Computed values

Calculations on Na2HfO3 (space group C2/m) with HSE yield a computed E_gap of 6.36 eV.
Calculations on La3NiInS7 (space group P6_3, no. 173) with HSE yield a computed E_gap of 2.96 eV.